| formula | system | method | shortest non-bonded adsorbate Cl to surface Ge distance [Å] |
|---|---|---|---|
| SiMe3Cl adsorbed on bare Ge(111), with adatoms and rest atoms (2×2) | not dissociated, surface concentration 0.60E14 cm-2 | r²SCAN+rVV10 | 3.77 |